With r²SCAN, we obtain for orthorhombic Pd<sub>6</sub>In<sub>3</sub>Ti<sub>2</sub>Ga (Cmmm) (remark: without LO-TO splitting) a highest phonon wavenumber at q = 0 (without LO–TO splitting) of 263 cm^-1. With PET-OMat-S (machine-learned potential), we obtain for trigonal Al<sub>4</sub>P<sub>2</sub>AsSb (P3m1) (remark: without LO-TO splitting) a highest phonon wavenumber at q = 0 (without LO–TO splitting) of 421 cm^-1. With GGA-PBEsol, we obtain for tetragonal LuCoPO (P4/nmm) (remark: without LO-TO splitting) a highest phonon wavenumber at q = 0 (without LO–TO splitting) of 567 cm^-1. Calculations on trigonal MnNiPdO<sub>6</sub> (P312) with rVV10 yield a lowest q = 0 optical phonon frequency ν<sub>opt</sub> (minus sign if imaginary) of 171.6 cm^-1. Calculations on monoclinic Mn<sub>4</sub>ZnSSeTe<sub>3</sub> (Cm) with GGA-PBEsol (remark: not the ground state) yield a lowest q = 0 optical phonon frequency ν<sub>opt</sub> (minus sign if imaginary) of 38.64 cm^-1. Calculations on ScMnAsO (P4/nmm) (+0.5% biaxial strain in the (001) plane) with CHGNet 0.3.0 (machine-learned potential) yield an atomic volume of 15.8 Å^3/atom. Calculations on trigonal Mo<sub>3</sub>SSe<sub>5</sub> (P3m1) with r2SCAN+rVV10 yield a lowest q = 0 optical phonon frequency ν<sub>opt</sub> (minus sign if imaginary) of 18.08 cm^-1. With DD-PBE0, we obtain for MgZn5S4Se2 (P3m1) (-2% biaxial strain in the (0001) plane) a theoretical bandgap energy of 2.95 eV. Calculations on cubic Hf<sub>4</sub>Au<sub>4</sub>InGa<sub>3</sub> (P-43m) with HSE12 yield an electron effective mass of 0.33 m0. Calculations on PtAl4Sn (P4/mmm) (on the lattice of PtAl4Ge) with mBEEF yield a DOS within ~0.2 eV of E<sub>F</sub> of 0.214 states/eV per atom. With r²SCAN, we obtain for Cs2CaH4 (I4/mmm) an atomic volume of 23.4 Å^3/atom. Calculations on Pt2NiGa (P4/mmm) (+6.75% shear strain between [001] and [100]) with PBEsol+DMFT yield a maximum dynamically screened moment of a d shell in the paramagnetic state of 0.344 μ_B, a maximum instantaneous local moment of a d shell of 1.042 μ_B and a quasiparticle mass renormalization of 1.748. Calculations on tetragonal MgRh<sub>2</sub>NiC (P4/mmm) with HSE yield a B<sub>0</sub> of 216 GPa. Calculations on orthorhombic TiMoN<sub>2</sub> (Amm2) with PET-OMat-S (machine-learned potential) yield a lowest q = 0 optical phonon frequency ν<sub>opt</sub> (minus sign if imaginary) of 231.7 cm^-1. Calculations on α-SnS (Pnma) (+3% biaxial strain in the (001) plane) with DFT-LDA yield a lowest q = 0 optical phonon frequency ν<sub>opt</sub> (minus sign if imaginary) of 36.23 cm^-1. Calculations on cubic BaMg<sub>3</sub>O<sub>4</sub> (Pm-3m) with r2SCAN+D4 yield an electron effective mass of 0.27 m0.